Simulation summary

1. V2ZnC MAX phase: GGA-PBEsol square-wire resistivity ρ (w = 8 nm, T = 300 K) 72.3 μΩ-cm
2. Zr6CuBi2 (space group P-62m): GGA-PBEsol square-wire resistivity ρ (w = 8 nm, T = 300 K) 37.1 μΩ-cm
3. ScCu2Si2 (space group I4/mmm): GGA-PBEsol square-wire resistivity ρ (w = 8 nm, T = 300 K) 32.2 μΩ-cm
4. MgZr3N (space group Pm-3m): GGA-PBEsol square-wire resistivity ρ (w = 8 nm, T = 300 K) 50.5 μΩ-cm
5. PdAg2 (space group I4/mmm): GGA-PBEsol square-wire resistivity ρ (w = 8 nm, T = 300 K) 11.4 μΩ-cm
6. hafnium tin carbide (space group R-3m): GGA-PBEsol square-wire resistivity ρ (w = 8 nm, T = 300 K) 26.6 μΩ-cm
7. NbGa3 (space group I4/mmm): GGA-PBEsol square-wire resistivity ρ (w = 8 nm, T = 300 K) 52.7 μΩ-cm
8. Y2BeZn2Si (space group P3m1): GGA-PBEsol square-wire resistivity ρ (w = 8 nm, T = 300 K) 48.0 μΩ-cm
9. KAlGe (space group P4/nmm): GGA-PBEsol square-wire resistivity ρ (w = 8 nm, T = 300 K) 87.5 μΩ-cm
10. CaPtCd (space group P-62m): GGA-PBEsol square-wire resistivity ρ (w = 8 nm, T = 300 K) 23.8 μΩ-cm
11. LaGaSi (space group I41md): GGA-PBEsol square-wire resistivity ρ (w = 8 nm, T = 300 K) 106.2 μΩ-cm
12. Na2LiPd3 (space group R-3m): GGA-PBEsol square-wire resistivity ρ (w = 8 nm, T = 300 K) 11.9 μΩ-cm
13. KLaGe4 (space group P-3m1): GGA-PBEsol square-wire resistivity ρ (w = 8 nm, T = 300 K) 124.3 μΩ-cm
14. Pt5CdP (space group P4/mmm): GGA-PBEsol square-wire resistivity ρ (w = 8 nm, T = 300 K) 31.0 μΩ-cm
15. Th2BeAlSi2 (space group Imm2): GGA-PBEsol square-wire resistivity ρ (w = 8 nm, T = 300 K) 31.9 μΩ-cm
16. KCu2Se2 (space group I4/mmm): GGA-PBEsol square-wire resistivity ρ (w = 8 nm, T = 300 K) 50.8 μΩ-cm